Calculated properties

Within RPBE, interstitial B at the Σ5 (310)[001] symmetric tilt grain boundary in θ-CuAl2 (areal solute density 1.1 atoms/nm²) (remark: not checked against measurements; may include another fault beside the boundary) is found to have an E_seg at the most stable site vs. the same site type in bulk CuAl2 (negative if bound) of -0.26 eV.